Calculated properties

diplatinum silicide (Pt$_{2}$Si) (I4/mmm, No. 139), off-center substitutional N at the Si site by DFT-PBEsol (remark: not checked against measurements; only metastable, as the same atoms are lower as a pair) -> formation energy relative to that of N's most stable site (extreme Pt-rich limit, where a native defect costs no energy) 0.33 eV
CaSi (Cmcm), interstitial N next to a vacancy of Ca by DFT (r2SCAN) (remark: not checked against measurements) -> formation energy relative to that of N's most stable site (extreme Ca-rich limit, where a native defect costs no energy) 2.82 eV, formation energy relative to that of N's most stable site (extreme Si-rich limit, where a native defect costs no energy) 0.24 eV, formation energy relative to that of N's most stable site (chemical potentials midway between their two extremes) 1.53 eV
Cu$_{2}$Al$_{3}$ (P$\bar{3}$m1, No. 164), off-center substitutional N at the Cu site by RPBE (remark: not checked against measurements; a lower pair with a displaced host atom isn't counted) -> formation energy relative to that of N's most stable site (extreme Cu-rich limit, where a native defect costs no energy) 0.06 eV
Al$_{8}$Mo$_{3}$ (C2/m, No. 12), $\mathrm{N_{i}}$, cell with β = 101° by DFT-PBEsol (remark: not checked against measurements) -> formation energy relative to that of N's most stable site (extreme Al-rich limit, where a native defect costs no energy) 0.04 eV